First-principles data

Compound; Case; Theory; l = 1 component of the spin population in the atom's PAW sphere [electrons]
sapphire (Al₂O₃); Mg(Al)–C(O) center, charge -1, spin 1, about C1 symmetry, nucleus: O with 4 Al at 1.85 to 1.97 Å, 2.69 Å from the atom with the most spin; DFT-HSE06; 0.029